1. ordered Ga0.75Al0.25P in P-43m, #215, cadmium incorporated on the gallium sublattice, alloy with ordered site occupancies: DFT-HSE06 (remark: not checked against measurements) highest stable charge 0.00 e, lowest stable charge -1 e
2. dissociation of adsorbed SiH2 into adsorbed SiH and H on Ir(100): RPBE//rev-vdW-DF2 (remark: no saddle was found on the path) energy of the proposed path's top above the adsorbed reactant 0.00 eV
3. the gas-phase dissociation Pd(OH)(hfac) → Pd(OH) + hfac, hfac: hexafluoroacetylacetonato: PBE0-D3(BJ)//ωB97X-D3(BJ) (remark: not checked against measurements) bond dissociation energy at 0 K 3.02 eV
4. amorphous Ta2O5 with one added Ag atom, defect charge +2, EF at mid-gap, mean over cells (lowest-energy site in each): PBEsol on r2SCAN geometries (remark: not checked against measurements; a learned potential made the glass) solution energy (against bulk Ag) 1.74 eV, solution energy (against a free Ag atom) -1.34 eV
5. sinoite (disilicon dinitride oxide), chromium incorporated on the silicon sublattice, charge -2, spin 2, about C1 symmetry, nucleus: Cr with 1 O at 1.90 Å and 3 N at 1.97 to 2.10 Å, part of the defect and with the most spin: r2SCAN on HSE06 geometries net spin on the atom (in its Voronoi cell) 3.561 electrons
6. magnesium-doped cubic BN (space group F-43m), 6.25% B-site substitution, 5.3×10²¹ cm⁻³, non-SOC calculation, ordered array of neutral impurities, host at its undoped r2SCAN lattice constants: HSE06 on r2SCAN geometries (remark: this method missed its lab check) optical effective mass (undoped host with as many holes in rigid bands) 0.738 m_e, unscreened plasma energy (undoped host with as many holes in rigid bands) 3.15 eV
7. near-interface C_O plus H in an a-HfO2/a-InGa3Zn2O8 stack, at a depth of 0.1 Å in amorphous HfO2 from interface 1: DFT-HSE06 (remark: one site in one model) net spin moment (charge state -1) 0.00 μB
8. a-In-Ga-O (cation ratio In:Ga = 3:1), Ga atom (bonded to 5 O; 2.55 Å from the defect) at interstitial H (charge -1; as a hydroxyl; nearest metals In at 2.4 Å, Ga at 2.6 Å, In at 2.6 Å, In at 2.7 Å and In at 2.8 Å): DFT-r2SCAN (remark: such values missed their lab check; a learned potential made the glass; it may ionize in a larger cell; metals trap two of the electrons, and in HSE06 such forms are almost never as stable as charge +1) quadrupole coupling C_Q of ⁷¹Ga 12.7 MHz, field-gradient asymmetry η 0.80
9. bulk solid phase of SnO2 in P42/mnm, etch reaction SnO2(s) + 4 iPrOH(g) → Sn(OiPr)4(g) + 2 H2O(g): HSE06-D3(BJ)//r2SCAN+rVV10 (remark: only r2SCAN+rVV10 has a lab check's verdict) overall reaction energy per atom removed 1.91 eV
10. gas-phase dissociative electron attachment e⁻ + WO2H(OiPr) → W(O)H(OiPr)⁻ + O: CCSD(T)//ωB97X-D3(BJ) (remark: not checked against measurements; some of this molecule's thresholds have a large triples correction) thermochemical threshold energy at 0 K 6.34 eV
11. bare a-Al2O3, surface O atom (bonded to 2 Al, and to Ga of the adsorbate; 0.2 Å below the adsorbate-free surface's top heavy atom) beside reacted GaMe3 (split into C2H6Ga (on O) and CH3 (on Al)), adsorbed at a surface density of 0.90 × 10¹⁴ per cm²: HSE06 ΔSCF on r2SCAN+rVV10 geometries (remark: its lab check passed, but had no case like this; one small patch, and a learned potential made the glass; other products may be lower) core-level O 1s binding energy (from the vacuum level of the adsorbate-free surface, calibrated to one measured line) 536.19 eV, core-level O 1s binding-energy shift (relative to the substrate's own line) -0.64 eV
12. regular oxygen atom near the interface of GeO2 on germanium(001), 0.8 Å into the Ge from interface 2, total charge +1, reaction: H in a bond of the channel → H on the interface's O: HISS (remark: one path at one site in one model; the bonds that change differ from those named; not checked against measurements) forward barrier 1.34 eV, reverse barrier 2.44 eV, reaction energy (final less initial state) -1.10 eV
13. ZrB2 (zirconium boride) in P6/mmm, #191, Cl at a vacancy trap on the Zr sublattice, Cl coordinated by 4 B and 2 Zr: DFT-r2SCAN Bader charge of Cl -0.67 e, Bader volume of Cl 14.8 Å³
14. bare m-ZrO2(001) surface, ordered monolayer of the carboxylic acid C11H5F17O2 (R-COOH → RCOO* + H*, R = 1H,1H,2H,2H-perfluorodecyl, H* on a surface anion), 1-molecule cell, 3.73 molecules/nm²: BEEF-vdW on rev-vdW-DF2 geometries (remark: not checked against measurements; the surface may rebuild to a lower form; includes a rearrangement of the surface) reaction energy per molecule (from the uncoated surface and the gas, negative if favourable) -2.49 eV
15. wurtzite aluminium nitride in P6_3mc, #186, hydrogen–germanium complex (H_i–Ge_Al), charge +1, spin 1/2, about Cs symmetry, nucleus: Al with 4 N at 1.88 to 1.96 Å and 1 H at 1.99 Å, 1.99 Å from the atom with the most spin, mean of 2 alike: PBEsol on HSE06 geometries (remark: this charge is never the stable one; the isotropic part lacks core polarization) isotropic ²⁷Al hyperfine coupling a -1.42 MHz, axial ²⁷Al hyperfine coupling b (A∥ = a + 2b) 1.45 MHz
16. gaseous MoCl5(hmds), name: (bis(trimethylsilyl)amido)pentachloromolybdenum: G0W0@ωB97X-D3(BJ)//ωB97X-D3(BJ) (remark: not checked against measurements) binding energy of occupied level 19 (counted from the highest, with levels of like energy grouped) 15.7 eV, binding energy of occupied level 20 (counted from the highest, with levels of like energy grouped) 16.3 eV, binding energy of occupied level 21 (counted from the highest, with levels of like energy grouped) 16.9 eV, binding energy of occupied level 22 (counted from the highest, with levels of like energy grouped) 22.5 eV, binding energy of occupied level 23 (counted from the highest, with levels of like energy grouped) 22.8 eV, binding energy of occupied level 24 (counted from the highest, with levels of like energy grouped) 23.5 eV
17. HCOOH* → CHOH* + O* on Mo(110) already carrying 5.3 × 10¹⁴ I adatoms/cm², supercell area of 1.12 nm²: rev-vdW-DF2 O-C distance in the transition state (breaking bond) 1.73 Å, magnitude of the transition state's imaginary frequency (rigid slab) 213 cm-1, net Bader charge on the adsorbate in the transition state -0.98 e, zero-point correction to the forward barrier -0.03 eV
18. gaseous TeOBr2, name: dibromooxotellurium: G0W0@ωB97X-D3(BJ)//ωB97X-D3(BJ) binding energy of occupied level 1 (counted from the highest, with levels of like energy grouped) 10.3 eV
19. RuTi in Pm-3m, Zn migration by the vacancy mechanism, on Ti's site, paired with a vacancy of Ti, rich limits set by the pure elements or spontaneous vacancies, ignoring other compounds: RPBE on r2SCAN geometries (remark: the same calculation in r2SCAN missed its lab check; may not be converged with the cell's size; an upper bound; diffusion in real samples may be far faster) activation energy of diffusion with equilibrium vacancies (Ru-rich) 4.65 eV, activation energy of diffusion with equilibrium vacancies (Ti-rich) 6.13 eV
20. LaF3(0001), ligand transfer F* + SiHCl3 → Cl* + SiHFCl2, which hands Cl to a top La atom (originally bonded to 9 F), 1.33 nm² supercell: r2SCAN+rVV10 (remark: other bonds change too) Cl-La distance at the transition state (a bond that the reaction forms) 2.87 Å, Si-F distance at the transition state (a bond that the reaction forms) 1.64 Å, Si-Cl distance at the transition state (a bond that the reaction breaks) 2.47 Å, F-La distance at the transition state (a bond that the reaction breaks, shorter of two) 2.60 Å, F-La distance at the transition state (a bond that the reaction breaks, longer of two) 3.17 Å, lower bound on the transition state's imaginary frequency 40 cm-1
21. gaseous GaCl3(OH2), name: aquatrichlorogallium: binary-encounter-Bethe (BEB) theory on Hartree-Fock orbitals with an ωB97M-V threshold (remark: this method missed its lab check) peak total electron-impact ionization cross section 13.7 Å²
22. amorphous SiO2 with one OH group per six Si atoms (Si36O75H6 model), reaction Si-O + CH3OH → Si-OCH3 + H-O of one molecule with one Si-O bond, scission of a representative 1.61 Å bond, with 4 O around the attacked silicon and 2 Si subtending 156° at the leaving oxygen: r2SCAN+rVV10 (remark: this method missed its lab check on reaction energies; the glass is a bond-switching model) reaction energy (from the free gas and the empty glass, negative if favourable) 0.61 eV
23. (10-10)-oriented β-Si3N4 with 4.5 NH2 and 4.5 NH surface species per nm², band of the scissor of NH2 bonded to Hf and Si (mixed with the scissor of NH2 bonded to Si; one mode per cell) at the reacting site after the step N-H* + HfCl4 → N-HfCl3* + HCl, 1.3 nm² surface cell: DFT-PBEsol (remark: not checked against measurements; the product may have lower forms) infrared intensity (per cell, field normal to the surface) 16 km/mol
24. α-niobium(IV) oxide in I4_1/a, #88, phosphorus incorporated on the oxygen sublattice, Wyckoff position 16f, coordinated by 3 Nb at 2.04 Å on average: DD-RSH-CAM (remark: a charge may not be stable; this method missed its lab check on levels) zero phonon line (hole capture at charge -1) 1.15 eV, relaxation energy (hole capture at charge -1) 0.71 eV, classical barrier to nonradiative capture (hole capture at charge -1) 0.07 eV